r2SCAN run on Mg2TiZn6 (P6/mmm) finished: Ti 3d partial density of states at the Fermi level per eV per Ti atom = 1.00, Zn 3d partial density of states at the Fermi level per eV per Zn atom = 0.008
r2SCAN run on FeSi4As4 (#1) finished: rate of change of the band gap with pressure = 6.4 meV/GPa, theoretical V(dE_g/dV) = -0.64 eV, theoretical aV (lowest direct gap) = -1.06 eV, bulk modulus under hydrostatic loading = 99.4 GPa